{"formula": "C54 TiGe2 (100)", "sg": "#70", "case": "t_film = 6.3 Å", "xc": "DFT (LDA)", "near-Fermi-level density of states (DOS, window half-width ≈ 0.2 eV) [states/eV per atom]": 0.890}
{"formula": "C1 Si6 Sn1", "sg": "#160", "xc": "PBEsol+SOC", "near-Fermi-level density of states (DOS, window half-width ≈ 0.2 eV) [states/eV per atom]": 0.107}
{"formula": "Rh3 W1 (0001)", "sg": "#194", "case": "t_film = 8.7 Å", "xc": "BLYP", "near-Fermi-level density of states (DOS, window half-width ≈ 0.2 eV) [states/eV per atom]": 1.125}
{"formula": "MnP-type NiSi (100)", "case": "t_film = 7.8 Å", "xc": "DFT (r2SCAN)", "remark": "doubtful", "near-Fermi-level density of states (DOS, window half-width ≈ 0.2 eV) [states/eV per atom]": 0.495}
{"formula": "Au1 Mg3", "sg": "#194", "xc": "DFT-PBE", "near-Fermi-level density of states (DOS, window half-width ≈ 0.2 eV) [states/eV per atom]": 0.311}
{"formula": "Rh", "case": "(11-20) surface slab, thickness: approx. 8 Å", "xc": "RPBE+SOC", "near-Fermi-level density of states (DOS, window half-width ≈ 0.2 eV) [states/eV per atom]": 1.634}
{"formula": "pyrite-type PdSe2 (100)", "case": "t_film = 6.2 Å", "xc": "DFT-PBE", "near-Fermi-level density of states (DOS, window half-width ≈ 0.2 eV) [states/eV per atom]": 0.285}
{"formula": "Au", "case": "(110) surface slab, ca. 13 Å thick, outermost gold exchanged for palladium", "xc": "DFT-PBEsol", "remark": "doubtful", "near-Fermi-level density of states (DOS, window half-width ≈ 0.2 eV) [states/eV per atom]": 0.437}
{"formula": "C54 TiSi2", "xc": "DFT (LDA)", "near-Fermi-level density of states (DOS, window half-width ≈ 0.2 eV) [states/eV per atom]": 0.363}
{"formula": "C1 Ge1 Pb2 (11-20)", "sg": "#160", "case": "t_film = 8.2 Å", "xc": "DFT-PBE", "near-Fermi-level density of states (DOS, window half-width ≈ 0.2 eV) [states/eV per atom]": 0.366}
{"formula": "B27 FeB (001)", "case": "t_film = 4.0 Å", "xc": "DFT-PBE", "near-Fermi-level density of states (DOS, window half-width ≈ 0.2 eV) [states/eV per atom]": 0.390, "spin polarization near the Fermi level [%]": -37.42, "largest on-site spin moment [Bohr magnetons]": 2.329}
{"formula": "O4 Ru1 V1 (010)", "sg": "#65", "case": "t_film = 13.1 Å", "xc": "DFT (LDA)", "near-Fermi-level density of states (DOS, window half-width ≈ 0.2 eV) [states/eV per atom]": 0.640}
{"formula": "Ba1 Si1", "sg": "#63", "xc": "PBE+D3", "near-Fermi-level density of states (DOS, window half-width ≈ 0.2 eV) [states/eV per atom]": 0.334, "average v_F [10⁵ m/s]": 2.875}
{"formula": "Pt3Au", "sg": "C2/c", "case": "(001) surface, 6.9 Å film", "xc": "DFT-PBE", "remark": "doubtful", "near-Fermi-level density of states (DOS, window half-width ≈ 0.2 eV) [states/eV per atom]": 1.546}
{"formula": "Mo1 Re1 Se4", "sg": "#8", "case": "isolated sheet, 2-layer slab", "xc": "PBE+D3(BJ)", "near-Fermi-level density of states (DOS, window half-width ≈ 0.2 eV) [states/eV per atom]": 0.429}
{"formula": "Te2 W1", "sg": "#31", "case": "isolated sheet, layer count 1", "xc": "DFT (LDA)", "near-Fermi-level density of states (DOS, window half-width ≈ 0.2 eV) [states/eV per atom]": 0.178}
{"formula": "ordered RuP0.5As0.5 (010)", "sg": "#26", "case": "t_film = 6.5 Å", "xc": "DFT-PBE", "near-Fermi-level density of states (DOS, window half-width ≈ 0.2 eV) [states/eV per atom]": 0.609}
{"formula": "Mn1 P1 Se3", "sg": "#148", "case": "isolated sheet, 2-layer slab", "xc": "RPBE", "remark": "not the ground state", "near-Fermi-level density of states (DOS, window half-width ≈ 0.2 eV) [states/eV per atom]": 0.378, "spin polarization near the Fermi level [%]": 43.67, "largest on-site spin moment [Bohr magnetons]": 4.026}
{"formula": "C1 S1 Si1 Zn1", "sg": "#160", "case": "isolated sheet, layer count 1", "xc": "PBE+D4", "near-Fermi-level density of states (DOS, window half-width ≈ 0.2 eV) [states/eV per atom]": 0.263}
{"formula": "Hf2ZrTi2N5", "sg": "Imm2", "xc": "DFT-PBEsol", "near-Fermi-level density of states (DOS, window half-width ≈ 0.2 eV) [states/eV per atom]": 0.356}
{"formula": "Fe", "case": "(110) surface slab, thickness: approx. 14 Å", "xc": "DFT (LDA)", "near-Fermi-level density of states (DOS, window half-width ≈ 0.2 eV) [states/eV per atom]": 1.133, "spin polarization near the Fermi level [%]": 25.74, "largest on-site spin moment [Bohr magnetons]": 2.312}
{"formula": "HfTa2C3", "sg": "P-3m1", "case": "(10-10) surface, 11.0 Å film", "xc": "DFT-PBEsol", "near-Fermi-level density of states (DOS, window half-width ≈ 0.2 eV) [states/eV per atom]": 0.289}
{"formula": "Si1 Ti1", "case": "(110) surface slab, ca. 7 Å thick, outermost silicon exchanged for germanium", "xc": "PW91", "near-Fermi-level density of states (DOS, window half-width ≈ 0.2 eV) [states/eV per atom]": 0.852}
{"formula": "Ge1 Ir1 Pt1 Si1 (100)", "sg": "#31", "case": "t_film = 5.4 Å", "xc": "DFT-PBEsol", "near-Fermi-level density of states (DOS, window half-width ≈ 0.2 eV) [states/eV per atom]": 0.419}